Compound & Space group & Theory & Result \\
\hline
CrMn$_{2}$Pt$_{9}$ & P4/mmm, #123 & r2SCAN meta-GGA & mean Cr Bader volume 9.3 Å^3; mean Mn Bader volume 9.6 Å^3; mean Pt Bader volume 16.7 Å^3 \\
LaNiSi$_{3}$ & Cmmm, #65 & r2SCAN meta-GGA & R(450 nm) 45 %; R(550 nm) 51 %; R(633 nm) 53 %; R(650 nm) 53 % \\